{"formula": "SiH3N(CH3)2* on Mo3Si(110) (Si-terminated) with 5.9 I per nm² pre-adsorbed", "case": "supercell area of 1.35 nm²", "xc": "rev-vdW-DF2", "d(C–N) in the adsorbate [Å]": 1.46, "d(N–Si) in the adsorbate [Å]": 1.74, "maximum Si-H bond length within the adsorbate [Å]": 1.50}